According to r²SCAN+rVV10 with HSE06 band edges, Pnma SrSnO3(010) on Fm-3m LiH(100) has a valence offset (film less substrate) of -1.20 eV and a conduction offset (film less substrate) of -1.59 eV.
According to r²SCAN+rVV10, Pa-3 PtP2(100) on Fd-3m Si(100) has a work of separation of 2.19 J/m², a shortest distance across of 2.26 Å and an interface dipole of 0.725 eV.
According to r²SCAN, the (150) surface of Y2Zn5Si (Cmcm) has a work function of 4.02 eV.
According to r²SCAN+rVV10, P63/mmc Mg(10-10) on F-43m BN(110) (remark: this method failed a lab check: work of separation) has a work of separation of 0.760 J/m².
According to r²SCAN+rVV10, GdInO3(10-10) on a ScN(100) substrate has a work of separation of 1.13 J/m², a shortest distance across of 2.20 Å and an interface dipole of -0.190 eV.
At the r²SCAN level, a TiSi2/GaP(110) Schottky contact shows an interface energy of 1.38 J/m².
According to r²SCAN+rVV10, hexagonal CuAlO2(10-10) on a Si3Ge(110) [diamond structure (100)] substrate, lattice match 2 has a work of separation of 0.690 J/m², a shortest distance across of 1.69 Å and an interface dipole of 0.127 eV.
According to r²SCAN with HSE06 band edges, Pt3Al on an a-SiO2 substrate (remark: a learned potential made the glass; doubtful) has a hole barrier of 4.39 eV.